At the r2SCAN+rVV10 with HSE06 band edges level, a fluorine dopant on a sulfur site in W$_{3}$Se$_{4}$S$_{2}$ (space group P$\bar{6}$m2, No. 187) (remark: The perfect crystal gains by a distortion that a defect or a carrier set off in another calculation, so it is probably unstable at 0 K, and these numbers are for the undistorted form) shows a unpaired electrons (charge +1) of 0.00 and a unpaired electrons (charge 0) of 1. According to r2SCAN with HSE06 band edges, a fluorine dopant on a sulfur site in monoclinic sodium metathioantimonite (space group C2/c, No. 15) (remark: further charges may be stable) has a transition level above valence band (+1/-1) of 0.90 eV and a transition level below conduction band (+1/-1) of 0.68 eV. At the r2SCAN+rVV10 with HSE06 band edges level, a magnesium dopant on an yttrium site in Ba$_{2}$YAlSe$_{5}$ (space group P$\bar{1}$, No. 2) (at the chemical potential limit most favorable to the defect) shows a formation energy with Fermi level in mid gap of 0.16 eV. According to DFT (r2SCAN), BaMg$_{4}$Sn$_{2}$(110) (space group P4$_{2}$/mnm, No. 136) (terminated by a half-occupied layer of Mg over Mg$_{2}$Sn and, on the other side, terminated by a half-occupied layer of Mg over Ba$_{2}$Sn$_{2}$) has a mean surface energy of 0.70 J/m² and a mean tensile surface stress averaged over directions of 0.3 N/m. At the DFT (r2SCAN) level, a dilute Si solute in YCuAl (space group P-62m) (remark: it replaces Cu; with a chemical potential of -0.52 eV for the replaced atom) shows a heat of solution from its element of -1.60 eV. According to DFT (r2SCAN), the (011) surface of MgH2Se2O8 (space group P21/c) (ending in O (out of HO) over half a plane of O, Se, H, H (out of HO) and 2 O) has a filled surface states above valence top of 0.51 eV and a tensile surface stress averaged over directions of 0.4 N/m. According to r2SCAN with HSE06 band edges, an indium dopant on a tin site in Nb$_{2}$NiRuSn$_{2}$ (space group I$\bar{4}$2d, No. 122) (at the chemical potential limit most favorable to the defect) has a formation energy with Fermi level in mid gap of 0.77 eV. At the DFT (r2SCAN) level, Ti$_{3}$IrPtIn$_{3}$(11$\bar{2}$0) (space group P$\bar{6}$, No. 174) (terminated by a half-occupied layer of In over IrPt) shows a work function of 4.70 eV. At the r2SCAN+rVV10 with HSE06 band edges level, N on Te's site in InTe (space group R-3m) (in the growth that favours it most) shows a formation energy with Fermi level in mid gap of 2.26 eV. At the DFT (r2SCAN) level, Sr$_{2}$ZnGe$_{2}$O$_{7}$(110) (space group P$\bar{4}$2$_{1}$m, No. 113) (terminated by Sr over 2 O, from the bulk band edges) shows an electron affinity of 1.88 eV. According to r2SCAN with HSE06 band edges, interstitial Mg in Mg2SiO4 (space group P-3m1) (remark: further charges may be stable) has a unpaired electrons (charge +2) of 0.00 and a unpaired electrons (charge +1) of 1. According to DFT (r2SCAN), WNi$_{6}$Ga(101) (space group P4/mmm, No. 123) (terminated by a half-occupied layer of NiGa over 2 Ni) has a work function of 4.61 eV. According to r2SCAN with HSE06 band edges, a sulfur dopant on a nitrogen site in P$_{4}$ON$_{6}$ (space group Pnnm, No. 58) (Wyckoff site 8h, x = 0.18, y = 0.88, z = 0.3, in equilibrium with the competing phases the compound would decompose into) (remark: further charges may be stable) has a formation energy with Fermi level at valence band top (charge +1) of -0.96 eV, a formation energy with Fermi level at valence band top (charge 0) of 2.35 eV and a formation energy with Fermi level at valence band top (charge -1) of 5.51 eV. At the DFT (r2SCAN) level, the (131) surface of NdNiGe3 (space group Cmmm) (ending in NiGe3 over 2 Nd) shows a tensile surface stress averaged over directions of -0.1 N/m. At the r2SCAN+rVV10 level, ordered GeSe$_{0.875}$S$_{0.125}$(001) (space group P$\bar{1}$, No. 2) (terminated by 4 Ge over Se$_{3}$S, from the bulk band edges) shows an ionization energy of 4.88 eV. According to DFT (r2SCAN), the (110) surface of La3Ru4Sn13 (space group Pm-3n) (ending in Sn over LaRu2) has a work function of 3.97 eV.